When Sb on Se's site in free-standing monolayer InSe is calculated with rev-vdW-DF2 (remark: such values missed their lab check), the transition level ε(0/+) measured from the VBM is -0.10 eV, the donor ionization energy (0/+) is 1.56 eV, the vacuum-referenced (+1/0) charge transition level is -6.25 eV, the acceptor ionization energy (-/0) is 0.71 eV, the transition level ε(-/0) measured down from the CBM is 0.75 eV and the vacuum-referenced (0/-1) charge transition level is -5.45 eV.

When Cu incorporated on the Si sublattice (Cu(Si)) in ZrSi2 [Cmcm, orthorhombic] (Wyckoff 4c site of Si, shortest interatomic distance 2.60 Å (to Si)) is calculated with PBEsol + defect scattering theory (remark: not checked against measurements), the orientationally averaged specific residual resistivity (dilute limit) is 19.1 μΩ cm per at.%.

We ran B2GP-PLYP-D3(BJ)//ωB97X-D3(BJ) on the reaction SiCl2(NH2)2(g) + e⁻ → SiCl2(NH2)⁺(g) + NH2(g) + 2e⁻ (remark: not checked against measurements) and found that its thermochemical threshold at 0 K is 11.65 eV.

We ran r²SCAN+rVV10 on the reaction PH2(tBu) → PH(tBu)* + H* (opening one of the surface's Si-Si bonds; PH2(tBu) = (tert-butyl)phosphine) on Cl-capped silicon (100)-(2×1) surface, one Cl on each atom of the dimers (cell footprint 1.18 nm²) and found that its d(P–Si) of the new bond in the product is 2.29 Å and its d(H–Si) of the new bond in the product is 1.51 Å.

We ran HISS on V_O–2F complex near the interface of a-SiO2 on a-InGaZnO4 (z = 0.3 Å into amorphous SiO2, with z = 0 at interface 1) (remark: one site in one model; a nearby site is lower; a lower state of another sort isn't counted; not checked against measurements) and found that its total energy gain from adding 2 free F atoms, charge state +2 throughout is 5.00 eV, its total detachment energy of 2 F to free atoms, Fermi level at the valence band edge of amorphous InGaZnO4 is 5.00 eV and its total detachment energy of 2 F to free atoms, Fermi level at midgap of amorphous InGaZnO4 is 6.95 eV.

We ran r2SCAN on ZrO2 (Pca2₁) doped with Sn at 25% of the cation sublattice (stress-free, single Zr24Sn8O64 special quasirandom structure, collective polarization reversal through the Pbcm intermediate with oxygen crossing the cation planes) (remark: not checked against measurements) and found that its ferroelectric switching energy barrier is 162.3 meV per formula unit, its energy of the switched state referenced to the as-built state, dopants staying on the same sites is 1.6 meV per formula unit and its ferroelectric polarization P_s along c, half of the total reversal 2P_s is 88.3 μC cm⁻².

We ran r²SCAN ΔSCF on r²SCAN+rVV10 geometries on an N atom (bonded to 2 C and Ti; one of 3 alike) of intact adsorbed Ti(NMe2)4 on amorphous Si3N4 with 4.3 NH2 and 4.3 NH per nm² (coverage 0.86 per nm²) (remark: not checked against measurements; one small patch, and a learned potential made the glass; the surface is metastable, as it has a lower form; partly dissociated, with a bond stretched by over 18%; a bond of the surface opens) and found that its N 1s core-electron binding energy shift ΔCEBE relative to N with 2 C and Ti as bonded neighbours in Ti(NMe2)4 vapour is -0.46 eV, its initial-state part of the N 1s shift (relative to N bonded to 2 C and Ti in gaseous Ti(NMe2)4) is 0.48 eV and its final-state (screening) part of the N 1s shift (relative to N bonded to 2 C and Ti in gaseous Ti(NMe2)4) is -0.94 eV.

When the gas-phase reaction Hf(MeCp)2(CH3)2 + cyclo[CH2SiH2CH2SiH2] → Hf(CH2SiH2CH2SiH2CH3)(MeCp)2(CH3) (second reactant: a molecular model of a carbosilane ring of two Si; surface modeled: a low-k organosilicate) is calculated with transition-state theory with Eckart tunneling on ωB97M-V//ωB97X-D3(BJ) (remark: not checked against measurements; another of the model's groups binds in the highest saddle, which may lie too low), the log10(k_∞/cm³ molecule⁻¹ s⁻¹) at 100 °C is -39.5, the log10(k_∞/cm³ molecule⁻¹ s⁻¹) at 200 °C is -34.8, the log10(k_∞/cm³ molecule⁻¹ s⁻¹) at 300 °C is -31.8 and the log10(k_∞/cm³ molecule⁻¹ s⁻¹) at 400 °C is -29.7.

We ran ωB97M(2)//PBE0-D3(BJ) on the gas-phase reaction Si(OtBu)4 → Si(OH)(OtBu)3 + Me2C=CH2 (remark: not checked against measurements) and found that its 298 K reaction enthalpy is 68.9 kJ mol⁻¹.

We ran LAK on r²SCAN geometries on an O atom (bonded to 1 In and 2 Ga at 1.82 to 2.08 Å) in amorphous ternary oxide containing indium and gallium in a mole ratio of 3 to 1 (sample 4, generated by quenching, no defect introduced) (remark: such values missed their lab check; a learned potential made the glass) and found that its ¹⁷O NMR quadrupolar coupling parameter C_Q is 4.74 MHz.

We ran r²SCAN+rVV10 on rev-vdW-DF2 geometries on an ordered monolayer of the carboxylic acid C13H23F3O2 (R-COOH → RCOO* + ½ H2, R = 12,12,12-trifluorododecyl) on clean molybdenum (110) surface (4.09 molecules per square nanometre, with 2 in the computational cell) (remark: this kind of calculation missed its lab check; such changes were mostly too negative; a carboxylate has bent over, and binds through its carbon too) and found that its change in work function after coating (Δφ) is 0.33 eV.

We ran PBEsol ΔSCF on r²SCAN+rVV10 geometries on a Cl atom (in Cl4Mo; bonded to Mo, and to Al and Ru of the surface) of reacted MoCl5 (split into Cl4Mo (on Al and Ru) and Cl (on Al and Ru)) on clean RuAl(110) slab (areal coverage of 1.00 per square nanometer) (remark: not checked against measurements; other products may be lower) and found that its Cl 2p3/2 binding energy plus the adsorbate-free surface's work function minus the 2p3/2 binding energy of Cl bonded to H in gaseous HCl is -3.75 eV.